{"formula": "the reaction CH3OH* → CH3* + OH* on Ru(10-11)", "xc": "harmonic transition-state theory on rev-vdW-DF2", "remark": "this method missed its lab check on barriers", "lg(k_fwd/s⁻¹) at 200 °C": -0.7, "lg(k_fwd/s⁻¹) at 300 °C": 1.7, "lg(k_fwd/s⁻¹) at 400 °C": 3.3, "log10 of the reverse rate constant in s⁻¹ at 300 °C, per site at unit coverages": -10.5, "log10 of the reaction probability per gas-surface collision at 300 °C": -7.6}
{"formula": "reaction Co(acac)* → Co* + acac* on Al/Co-terminated CoAl(110)", "case": "acac: acetylacetonate", "xc": "harmonic transition-state theory on rev-vdW-DF2", "remark": "this method missed its lab check on barriers; the program warned about an electronic state; DFT didn't follow the whole path", "lg(k_fwd/s⁻¹) at 200 °C": 3.3, "lg(k_fwd/s⁻¹) at 300 °C": 5.2, "lg(k_fwd/s⁻¹) at 400 °C": 6.4, "log10 of the reverse rate constant in s⁻¹ at 300 °C, per site at unit coverages": 5.7}
{"formula": "surface reaction SiF2I(a) → SiFI(a) + F(a) on the Si termination of hexagonal MoSi2(10-11)", "xc": "harmonic transition-state theory on rev-vdW-DF2", "remark": "this method missed its lab check on barriers", "lg(k_fwd/s⁻¹) at 200 °C": 9.6, "lg(k_fwd/s⁻¹) at 300 °C": 10.0, "lg(k_fwd/s⁻¹) at 400 °C": 10.4}
{"formula": "the reaction RuCl4* → RuCl3* + Cl* on Ru/Si-terminated CsCl-type RuSi(110)", "xc": "harmonic transition-state theory on RPBE//rev-vdW-DF2", "remark": "further bonds break past the saddle", "lg(k_fwd/s⁻¹) at 200 °C": 9.8, "lg(k_fwd/s⁻¹) at 300 °C": 10.4, "lg(k_fwd/s⁻¹) at 400 °C": 10.8, "log10 of the reverse rate constant in s⁻¹ at 300 °C, per site at unit coverages": 7.3, "log10 of the reaction probability per gas-surface collision at 300 °C": 0.0}